First-principles data

Calculations on HfSrSe3 in Pm-3m with MACE-MPA-0 (machine-learned potential) yield a modulus of rigidity (Hill average) of 26.57 GPa, a VRH-averaged elastic modulus E of 69.97 GPa, a C11 of 118.9 GPa, a C12 of 35.98 GPa, a C44 of 19.57 GPa and a Poisson's ratio from the Hill-averaged bulk and shear moduli of 0.317. With r2SCAN+D4, we obtain for BiIn in Pmmn (-2% biaxial strain parallel to (001)) (remark: doubtful) an average vF of 11.01 10⁵ m/s.